Calculated properties

* S2 Se2 Sr5 Te1 [Cm]: HSE06 (remark: doubtful: it includes the strain energy of another functional's geometry) energy of mixing from Sr5Se4Te and Sr5S4Te in the I4/m structure 3.978 meV/atom